PBE run on LiAgGeO₃ [Pmm2] finished: electron band mass = 0.41 m0
PBE+D3(BJ) run on MgSnO₂ [Imma], -2.4% uniaxial strain along [010] finished: electron band mass = 0.30 m0
r²SCAN+D3(BJ) run on InGa₃Se₃S [P3m1] finished: electron band mass = 0.18 m0
PBEsol run on Lu2Si2O7 [C2/m] finished: electron band mass = 0.46 m0
PBE run on ordered Ta₁.₅Nb₀.₅O₅ [Pm], +3.6% biaxial strain in the (001) plane, other dimensions held (remark: doubtful) finished: electron band mass = 1.17 m0
PBE run on CaFCl [P4/nmm], -0.75% biaxial strain in the (001) plane finished: electron band mass = 0.71 m0
vdW-DF-cx run on Cs₃Cl₂Br [Immm] finished: electron band mass = 0.39 m0
PBE run on Hf₃Si₃N₈ [P6̄] finished: electron band mass = 0.43 m0